Formula	Case	Functional	Density of states within about 0.4 eV of the Fermi level [states/eV per atom]
L12 TiPt3	substitutional bismuth impurity at the platinum site, 1 in every 24 substituted	optB86b-vdW	0.933